| Compound | Case | Functional | Remark | Standard Gibbs energy change at 25 °C [kJ/mol] |
|---|---|---|---|---|
| the aqueous conversion of [As(C4H3O6)(OH)3]⁻ (octahedral, singlet, ligand bound by 2 alcohol O and 1 carboxyl O, protonated at carboxyl O) to [As(C4H4O6)(OH)4]⁻ (octahedral, singlet, ligand bound by 2 alcohol O, protonated at carboxyl O ×2) | balanced by liquid water; ligand, in any protonation state: L-tartrate | ωB97M-V/SMD//B3LYP-D4 with 12 explicit outer waters and a learned potential's vibrations | not checked against measurements; unsure by about 10 kJ/mol | 12.0 |
| aqueous conversion of [WO2(C2HO4)(C2H2O4)(OH)(H2O)] (distorted octahedral, singlet, ligand bound by 2 carboxyl O, protonated at carboxyl O ×3) to [WO2(C2HO4)(C2H2O4)(OH)] (octahedral, singlet, ligand bound by 3 carboxyl O, protonated at carboxyl O ×3) | balanced by liquid water; ligand, in any protonation state: oxalate | r2SCAN-D4/SMD//B3LYP-D4 with no outer waters | not checked against measurements | -3.7 |
| aqueous conversion of [Ca(NH3)(H2O)7]²⁺ (square antiprismatic, singlet) to [Ca(NH3)(H2O)6]²⁺ (capped octahedral, singlet) | balanced by liquid water | PBE0-D3(BJ)/SMD//B3LYP-D4 with no outer waters | not checked against measurements | -0.2 |
| the aqueous conversion of [In(HSO4)(H2O)5]²⁺ (octahedral, singlet, ligand bound by 1 sulfuryl O, protonated at sulfuryl O) to [In(HSO4)(H2O)6]²⁺ (capped trigonal prismatic, singlet, ligand bound by 1 sulfuryl O, protonated at sulfuryl O) | balanced by liquid water; ligand, in any protonation state: sulfate | ωB97M-V/SMD//B3LYP-D4 with no outer waters | not checked against measurements | 15.8 |
| the aqueous conversion of [Mn(H2PO4)(H2O)5]⁺ (octahedral, sextet, ligand bound by 1 phosphoryl O, protonated at phosphoryl O ×2) to [Mn(H2PO4)(H2O)4]⁺ (trigonal bipyramidal, sextet, ligand bound by 1 phosphoryl O, protonated at phosphoryl O ×2) | balanced by liquid water; ligand, in any protonation state: phosphate | ωB97M-V/SMD//B3LYP-D4 with no outer waters | not checked against measurements | 18.7 |
| aqueous conversion of [Cu(C5H7O2)(H2O)4]⁺ (octahedral, doublet, ligand bound by 2 carbonyl O) to [Cu(C5H7O2)(H2O)2]⁺ (square planar, doublet, ligand bound by 2 carbonyl O) | balanced by liquid water; ligand, in any protonation state: acetylacetonate | ωB97M-V/SMD//B3LYP-D4 with no outer waters | not checked against measurements | 5.0 |
| aqueous conversion of [Ag(C3H2O4)(H2O)]⁻ (T-shaped, singlet, ligand bound by 2 carboxyl O) to [Ag(C3H2O4)(H2O)2]⁻ (T-shaped, singlet, ligand bound by 1 carboxyl O) | balanced by liquid water; ligand, in any protonation state: malonate | ωB97M-V/SMD//B3LYP-D4 with 12 explicit outer waters and a learned potential's vibrations | not checked against measurements; unsure by about 10 kJ/mol | 4.0 |
| aqueous conversion of [CrO2F2] (tetrahedral, singlet) to [CrO2F2(H2O)2] (octahedral, singlet) | balanced by liquid water | PBE0-D3(BJ)/SMD//B3LYP-D4 with no outer waters | not checked against measurements | 22.4 |
| aqueous conversion of [Ru(C6H5O7)(OH)(H2O)2]⁻ (octahedral, doublet, ligand bound by 1 alcohol O and 2 carboxyl O, protonated at carboxyl O) to [Ru(C6H5O7)(OH)(H2O)2]⁻ (octahedral, doublet, ligand bound by 1 alcohol OH and 2 carboxyl O, protonated at coordinated alcohol O) | ligand, in any protonation state: citrate | PBE0-D3(BJ)/SMD//B3LYP-D4 with no outer waters | not checked against measurements | 11.3 |
| aqueous conversion of [SbF2(OH)3]²⁻ (roughly square pyramidal, singlet) to [SbOF2(OH)]²⁻ (seesaw, singlet) | balanced by liquid water | PBE0-D3(BJ)/SMD//B3LYP-D4 with no outer waters | not checked against measurements | 15.8 |
| aqueous conversion of [Ga(NH3)4(H2O)2]³⁺ (octahedral, singlet) to [Ga(NH3)4(H2O)]³⁺ (trigonal bipyramidal, singlet) | balanced by liquid water | LC-ωPBE-D3(BJ)/SMD//B3LYP-D4 with no outer waters | not checked against measurements | 6.6 |
| aqueous conversion of [Zr(H3SiO4)(OH)(H2O)6]²⁺ (dodecahedral, singlet, ligand bound by 1 O, protonated at O ×3) to [Zr(H3SiO4)(OH)(H2O)5]²⁺ (pentagonal bipyramidal, singlet, ligand bound by 1 O, protonated at O ×3) | balanced by liquid water; ligand, in any protonation state: silicate | ωB97M-V/SMD//B3LYP-D4 with 12 explicit outer waters and a learned potential's vibrations | not checked against measurements; unsure by about 10 kJ/mol | 17.0 |